According to rigid-ion Morse (force field), MgZnSiGeO6 (R3) has a C44 of 59.37 GPa, a maximum zone-centre vibrational frequency of the computational cell of 893.8 cm⁻¹, a formation energy referenced to the R3 phases of MgZnGe2O6 and MgZnSi2O6 of 6.721 meV/atom, a polycrystalline Poisson's ratio ν (Hill average) of 0.305, an aggregate compressional wave velocity VP of 7.840 km s⁻¹ and an aggregate shear-wave velocity VS of 4.153 km s⁻¹. At the PBEsol level, TiCoSi (Pnma) shows an electronic DOS in a window of about ±0.4 eV centered on the Fermi energy of 0.802 states/eV per atom.